Calculated properties

Q: What does PET-MAD-S 1.6 (machine-learned potential) give for the (110) face of CsCl-type ruthenium aluminide (d_slab = 17.0 Å)?
A: The surface energy is 2.44 J/m2.

Q: What does DFT (r2SCAN) give for the (010) face of tantalum niobium phosphide Ta2NbP3 (No. 38) (d_slab = 6.6 Å) (remark: doubtful: it includes the strain energy of another functional's geometry)?
A: The surface energy is 2.51 J/m2.

Q: What does DFT (PBE) give for the (100) face of intermetallic NbWMo (No. 42) (d_slab = 4.8 Å)?
A: The surface energy is 3.24 J/m2.

Q: What does DFT (PBE) give for the (010) surface of HfTiSi4 (Amm2) (7.2 Å film)?
A: The surface energy is 1.90 J/m2.